crystal  case  theory  remark  result
Cl at the Rh(111)/3C-SiC(111) coincidence interface with Si-terminated SiC  one solute atom per 0.75 nm², matched at 4:3 surface cells, rotated by 30°, SiC strained by 0.7% and 0.7%  RPBE  not checked against measurements; an idealized interface, with no sites tried inside the SiC  lowest segregation energy, referenced to a substitutional site in bulk Rh (negative values favour segregation) -1.06 eV
P solute at the Σ9(114)[1-10] STGB in fcc Rh  one solute atom per 1.23 nm²  PBEsol  the same calculation in r2SCAN missed its lab check  lowest segregation energy, referenced to a substitutional site in bulk Rh (negative values favour segregation) -0.80 eV
Cl at the Rh(111)/β-Si3N4(0001) coincidence interface  substituting for Rh 0.5 Å from the interface plane, one solute atom per 1.56 nm², matched at 25:3 surface cells, rotated by 30°, Si3N4 strained by 2% and 2%  r2SCAN  not checked against measurements; an idealized interface, with no sites tried inside the Si3N4  impurity segregation energy with respect to the substitutional position in bulk Rh (negative = attractive) -1.40 eV
Cu segregant at the N-terminated Rh(111)/TiN(111) coincidence interface  substituting on the most compressed Rh site, one solute atom per 1.00 nm², matched at 16:13 surface cells, rotated by 13.9°, TiN strained by -0.4% and -0.4%  r2SCAN  not checked against measurements; an idealized interface, with no sites tried inside the TiN  impurity segregation energy with respect to the substitutional position in bulk Rh (negative = attractive) -0.40 eV
Ta at the Rh/α-Al2O3 coincidence phase boundary, (111) plane of Rh against the Al-terminated (0001) plane of α-Al2O3  one solute atom per 0.75 nm², matched at 3:1 surface cells, rotated by 30°, Al2O3 strained by -2.2% and -2.2%  RPBE  not checked against measurements; an idealized interface, with no sites tried inside the Al2O3; the cell's two interfaces act on each other across the thin layer  lowest segregation energy, referenced to a substitutional site in bulk Rh (negative values favour segregation) -0.35 eV
interfacial Cl in the Rh(111)/N-TaN(0001) coincidence interface (N-terminated TaN, WC structure type)  one solute atom per 1.00 nm², matched at 16:13 surface cells, rotated by 13.9°, TaN strained by 1.5% and 1.5%  PBEsol  not checked against measurements; an idealized interface, with no sites tried inside the TaN  lowest segregation energy, referenced to a substitutional site in bulk Rh (negative values favour segregation) -1.57 eV
Cl at the coincidence boundary between Rh (111) and hexagonal wurtzite AlN (000-1) terminated by N  substituting on the most open Rh site, one solute atom per 0.75 nm², matched at 4:3 surface cells, rotated by 30°, AlN strained by -0.1% and -0.1%  r2SCAN  not checked against measurements; an idealized interface, with no sites tried inside the AlN  impurity segregation energy with respect to the substitutional position in bulk Rh (negative = attractive) -1.66 eV